First-principles data

Task: estimate the r2SCAN result for monoclinic Mg₂Au₂SbAs (Pm, monoclinic).
Answer: calculated energy gap 0.00 eV

Q: What does r²SCAN+rVV10 give for RbLiU2Se5 (I4/mcm)?
A: The calculated energy gap is 0.39 eV.

Task: estimate the HSE06 result for rhombohedral Rb₆SiF₁₂ (R-3, rhombohedral).
Answer: calculated energy gap 0.00 eV

Q: What does HSE06 give for CaBeAsF (P4/nmm)?
A: The calculated energy gap is 1.81 eV.

Q: What does HSE06 give for trigonal Fr₃PbHg₂F₉ (P-3m1, trigonal)?
A: The calculated energy gap is 2.71 eV.

Task: estimate the HSE06 result for trigonal NiSnTeO₆ (P-31c, trigonal).
Answer: calculated energy gap 3.48 eV

Q: What does HSE06 give for TeSe2 (C2)?
A: The calculated energy gap is 1.17 eV.

Q: What does HSE06 give for monoclinic Ba₃Ta₂Se₈ (P2, monoclinic)?
A: The calculated energy gap is 0.97 eV.